Simulation summary

| Compound | Space group | Case | Functional | Remark | Result |
|---|---|---|---|---|---|
| cubic AlSb (aluminum antimonide) | F-43m, No. 216 | (110) antiphase boundary, p-type, carrier concentration 2×10²⁰ cm⁻³ | r²SCAN | not checked against measurements | fault energy 422 mJ/m² |
| tetragonal TiAl (titanium aluminide) | P4/mmm, No. 123 | extrinsic superlattice stacking fault on (111), two neighbouring planes each slipped by 1/6[11-2] | r²SCAN | this method missed its lab check; a lower, probably false magnetic state was set aside | fault energy 182 mJ/m² |
| InP | P63mc | inversion domain boundary of the type IDB* on (10-10) | LDA on r2SCAN geometries | not checked against measurements | fault energy 186 mJ/m² |
| hexagonal GaAs (gallium arsenide) | P6_3mc, No. 186 | I2 stacking fault on (0001) | HSE06 on r2SCAN geometries | - | fault energy -48.1 mJ/m² |
| hexagonal InAs (indium arsenide) | P6_3mc, No. 186 | four-layer cubic inclusion on (0001), for the two interfaces together | r²SCAN | not checked against measurements | fault energy -59.1 mJ/m²; fault energy before relaxation -58.0 mJ/m² |
| cubic ZnTe (zinc telluride) | F-43m, No. 216 | (110) antiphase boundary, offset in-plane from the ideal structure, fixed normal stress giving 3% elongation along the normal, incl. work against it | PBEsol on r2SCAN geometries | not checked against measurements | fault energy 1052 mJ/m² |
| cubic Pt (platinum) | Fm-3m, No. 225 | (111) coherent twin boundary | r²SCAN | not checked against measurements | fault energy 163 mJ/m²; fault energy before relaxation 173 mJ/m² |
| BN | F-43m | coherent twin boundary on (111), a rotation twin, with 10×10²⁰ free holes per cm³ | PBEsol on r2SCAN geometries | not checked against measurements | fault energy 76.0 mJ/m² |
| hexagonal SiC (silicon carbide) | P6_3mc, No. 186 | (0001) SF with the Zhdanov sequence (4,1), 4H, Zhdanov sequence along the outward normal of the Si face | LDA on r2SCAN geometries | not checked against measurements | fault energy 23.1 mJ/m² |
| cubic GaN (gallium nitride) | F-43m, No. 216 | (112) antiphase boundary, after in-plane rigid-body translation from the ideal structure, average of two inequivalent boundaries | r²SCAN | not checked against measurements; the two boundaries charge each other, so it depends on their spacing | fault energy 4050 mJ/m² |
| hexagonal Ru (ruthenium) | P6_3/mmc, No. 194 | I1 stacking fault on (0001), biaxially compressed by 2% in the plane | LDA on r2SCAN geometries | not checked against measurements | fault energy 334 mJ/m² |
| hexagonal CdS (cadmium sulphide) | P6_3mc, No. 186 | IDB* inversion domain boundary on (10-10), 2% biaxial in-plane compression, following lateral sliding out of the ideal configuration | r²SCAN | not checked against measurements | fault energy 119 mJ/m² |
| Al | Fm-3m | intrinsic stacking fault on (111), under 2% tensile biaxial strain in the plane | PBEsol on r2SCAN geometries | not checked against measurements | fault energy 130 mJ/m² |
| hexagonal GaP (gallium phosphide) | P6_3mc, No. 186 | I2 stacking fault on (0001) | LDA on r2SCAN geometries | - | fault energy -49.7 mJ/m² |
| hexagonal Os (osmium) | P6_3/mmc, No. 194 | four-layer cubic inclusion on (0001), for the two interfaces together | RPBE on r2SCAN geometries | not checked against measurements | fault energy 1455 mJ/m² |
| InN | P63mc | inversion domain boundary of the type IDB* on (10-10) | r²SCAN | not checked against measurements | fault energy 209 mJ/m² |
| hexagonal CdSe (cadmium selenide) | P6_3mc, No. 186 | prismatic-plane stacking fault on (11-20), fault vector 1/2[1-101] | PBEsol on r2SCAN geometries | not checked against measurements | fault energy 210 mJ/m² |
| hexagonal Zr (zirconium) | P6_3/mmc, No. 194 | I2 stacking fault on (0001), ε∥ = +2% (biaxial, in-plane, tension positive) | PBEsol on r2SCAN geometries | not checked against measurements | fault energy 225 mJ/m² |
| (111) intrinsic stacking fault in a zinc-blende GaAs0.5P0.5 random alloy | - | before any segregation | r²SCAN | this method missed its lab check | fault energy 47.5 mJ/m² |
| I2 intrinsic stacking fault on (0001) in a random hcp Ru0.917Ti0.083 alloy | - | before any segregation | r²SCAN | this method missed its lab check | fault energy 508 mJ/m² |
| ZnSe | F-43m | antiphase boundary on (110), after sliding sideways from the ideal structure, under 3% compressive strain along the plane's normal, counting the work against that constant stress | r²SCAN | not checked against measurements | fault energy 1991 mJ/m² |
| cubic GaSb (gallium antimonide) | F-43m, No. 216 | (111) coherent twin boundary, rotation twin, +2% biaxial in-plane strain (tension positive) | LDA on r2SCAN geometries | not checked against measurements | fault energy 28.8 mJ/m² |
| AlAs | F-43m | coherent twin boundary on (111), a rotation twin, under 2% compressive biaxial strain in the plane | PBEsol on r2SCAN geometries | not checked against measurements | fault energy 2.3 mJ/m² |
| hexagonal AlN (aluminum nitride) | P6_3mc, No. 186 | IDB* inversion domain boundary on (10-10), p-type, carrier concentration 2×10²⁰ cm⁻³ | HSE06 on r2SCAN geometries | not checked against measurements; the cell has little or no gap | fault energy 239 mJ/m² |